Simulation summary

According to r2SCAN + spin-orbit coupling, 2H-AgGaO<sub>2</sub> (remark: The undoped crystal's own electrons and holes change the coefficient by 10 μV/K or more up to 10¹⁸ per cm³ at 900 K, and the second set's often at heavier doping and lower temperature too. Those values hang on the gap, and on giving electrons and holes the same relaxation time. r2SCAN usually makes a gap too narrow. HSE06 gives these bands a gap of 2.05 eV) has a ratio of a-axis electrical conductivity to relaxation time at 600 K without doping of 0.00021 ×10¹⁸ per Ω m s and an undoped conductivity σ along lattice vector c divided by scattering time τ at 600 K of 0.00037 ×10¹⁸ per Ω m s.
At the HSE06 + spin-orbit coupling level, Cu<sub>2</sub>O in P2<sub>1</sub>/m shows an intrinsic conductivity per unit relaxation time (σ/τ) at T = 300 K of 0.0013 ×10¹⁸ per Ω m s, an intrinsic conductivity per unit relaxation time (σ/τ) at T = 600 K of 0.11 ×10¹⁸ per Ω m s and an intrinsic conductivity per unit relaxation time (σ/τ) at T = 900 K of 0.60 ×10¹⁸ per Ω m s.
According to r2SCAN + spin-orbit coupling, ordered CdTe<sub>0.8</sub>Se<sub>0.2</sub> in P3m1 (remark: The undoped crystal's own electrons and holes change the coefficient by 10 μV/K or more up to 10¹⁹ per cm³ at 900 K, and the second set's often at heavier doping and lower temperature too. Those values hang on the gap, and on giving electrons and holes the same relaxation time. r2SCAN usually makes a gap too narrow. HSE06 gives these bands a gap of 0.89 eV) has an undoped conductivity σ along lattice vector c divided by scattering time τ at 300 K of 9.3e-06 ×10¹⁸ per Ω m s, an undoped conductivity σ along lattice vector c divided by scattering time τ at 600 K of 0.0039 ×10¹⁸ per Ω m s and an undoped conductivity σ along lattice vector c divided by scattering time τ at 900 K of 0.031 ×10¹⁸ per Ω m s.
At the HSE06 + spin-orbit coupling level, GeIrTe in P2<sub>1</sub>/c shows an undoped conductivity-to-relaxation-time ratio in the third most conductive principal direction at 600 K of 1.4e-05 ×10¹⁸ per Ω m s.
At the HSE06 + spin-orbit coupling level, Cu<sub>3</sub>AsO<sub>4</sub> in I-42m shows an intrinsic conductivity per unit relaxation time (σ/τ) at T = 300 K of 0.0019 ×10¹⁸ per Ω m s, an intrinsic conductivity per unit relaxation time (σ/τ) at T = 600 K of 0.27 ×10¹⁸ per Ω m s and an intrinsic conductivity per unit relaxation time (σ/τ) at T = 900 K of 1.7 ×10¹⁸ per Ω m s.
At the HSE06 + spin-orbit coupling level, AgCuCdSnSe<sub>4</sub> in I-4 shows a ratio of a-axis electrical conductivity to relaxation time at 300 K without doping of 1.9e-05 ×10¹⁸ per Ω m s, a ratio of a-axis electrical conductivity to relaxation time at 600 K without doping of 0.014 ×10¹⁸ per Ω m s, a ratio of a-axis electrical conductivity to relaxation time at 900 K without doping of 0.17 ×10¹⁸ per Ω m s, an undoped conductivity σ along lattice vector c divided by scattering time τ at 300 K of 1.5e-05 ×10¹⁸ per Ω m s, an undoped conductivity σ along lattice vector c divided by scattering time τ at 600 K of 0.012 ×10¹⁸ per Ω m s and an undoped conductivity σ along lattice vector c divided by scattering time τ at 900 K of 0.14 ×10¹⁸ per Ω m s.
According to HSE06 + spin-orbit coupling, 3R-CaSi2 in R-3m has an intrinsic conductivity per unit relaxation time (σ/τ) at T = 300 K of 81 ×10¹⁸ per Ω m s, an intrinsic conductivity per unit relaxation time (σ/τ) at T = 600 K of 84 ×10¹⁸ per Ω m s and an intrinsic conductivity per unit relaxation time (σ/τ) at T = 900 K of 88 ×10¹⁸ per Ω m s.
At the HSE06 + spin-orbit coupling level, PbBi<sub>4</sub>Te<sub>7</sub> in P-3m1 shows an undoped conductivity σ along lattice vector c divided by scattering time τ at 300 K of 0.054 ×10¹⁸ per Ω m s and an undoped conductivity σ along lattice vector c divided by scattering time τ at 600 K of 0.43 ×10¹⁸ per Ω m s.